A surface Ta atom (bonded to 5 N, and to N of the adsorbate; 0.5 Å below the adsorbate-free surface's top heavy atom) beside reacted SiMe3(NMe2) (split into C3H9Si (on N) and C2H6N (on Ta)) on TaN(100) (cubic, clean, distorted) (adsorption density 0.65 nm⁻²) was studied in PBEsol ΔSCF on r²SCAN+rVV10 geometries (remark: its lab check passed, but had no case like this; the thin slab distorts; the surface is metastable, as it has a lower form; the slab is probably too thin, so it may be 0.4 eV off; its calibration, in a metal, may not carry over; other products may be lower), where its core-level Ta 4f7/2 binding energy (from the Fermi level, calibrated to one measured line) equals 23.67 eV.